| crystal | symmetry | case | theory | c-axis κ_lat at 100 K from first-principles Boltzmann transport (r²SCAN) [W m⁻¹ K⁻¹] |
|---|---|---|---|---|
| Mg3WO6 | R-3 | temperature: 100 | r²SCAN | 15.63 |
| MgBeTe2 | #122 | temperature: 100 | r2SCAN+rVV10 | 52.28 |
| ScAlCO | #186 | temperature: 100 | r²SCAN | 169.65 |
| Ag2AlBS4 | #82 | temperature: 100 | r2SCAN+rVV10 | 3.34 |